Formula  Symmetry  System  Theory  Remark  Result
V2O5  C2/m  S-on-O substitution (S_O), 4i Wyckoff site with reduced coordinates (0.15, 0, 0.48)  r2SCAN+rVV10 with HSE06 band edges  further charges may be stable  emission FWHM at 300 K for hole capture in charge state +2 0.61 eV
Na2Si2O5  P21/c  (110) facet, O termination above Na2O3, from the bulk band edges  HSE06  -  electron affinity χ 1.66 eV